Calculated properties

We ran MACE-MPA-0 (machine-learned potential) on ErZn2 in Imma and found that its volume per atom is 20 Å3/atom.

We ran HSE06 on Sc10Sb3As5Se2 in Pm and found that its volume per atom is 22 Å3/atom.